Within r2SCAN+rVV10, monoclinic Na₂IrH₇ (C2/c, no. 15) is found to have an electron effective mass m* of 0.64 m_0.
trigonal RbAgPuCl₆ (P3̄1c, no. 163) was studied in r2SCAN+U, where its V/N equals 33.8 Å³/atom.
monoclinic SnHPO₄ (P2₁/c, no. 14) was studied in r2SCAN+rVV10, where its electron effective mass m* equals 0.78 m_0.
orthorhombic Zr₅Nb (Cmmm, no. 65) was studied in DFT-r2SCAN, where its C44 equals 31.3 GPa, its C55 equals 33.4 GPa and its C66 equals 14.7 GPa.
Within DFT-r2SCAN, tetragonal TiFeCo₆ (P4/mmm, no. 123) is found to have a magnetisation μ0M of 1.45 T and a spin polarization at EF of -71 %.
Mg2Au4AlSn (R-3m) was studied in DFT-r2SCAN (remark: metallic, and in good metals electrons carry most of the heat), where its ratio of bulk to shear moduli (K/G) equals 6.49, its longitudinal wave velocity equals 3.14 km/s, its transverse elastic wave velocity vt equals 1.12 km/s, its average sound velocity equals 1.28 km/s, its Debye temperature θD equals 145 K and its amorphous limit of the lattice thermal conductivity equals 0.43 W/(m·K).
Within r2SCAN+rVV10, monoclinic C₇H₂NBr₂Cl (P2₁/m, no. 11) is found to have an electric field gradient Vzz at Cl of 35.7 ×10²¹ V/m², a chlorine electric field gradient (EFG) asymmetry parameter of 0.12, an unsigned quadrupole coupling constant (QCC) of Cl of 70.4 MHz and a position of the highest-frequency peak in the chlorine NQR spectrum of 35.3 MHz.
monoclinic Ag₂AuGaF₆ (C2/m, no. 12) was studied in r2SCAN shifted to the HSE06 gap, where its index of refraction for 589 nm light polarized perpendicular to the bc-plane equals 1.81, its refractive index along the b axis at 589 nm equals 1.87 and its index of refraction for c-polarized light (589 nm) equals 2.14.